Calculated properties

Q: What does r2SCAN+rVV10 give for CoMnSe₃ (C2/m)?
A: The average volume per atom is 18.4 Å³/atom.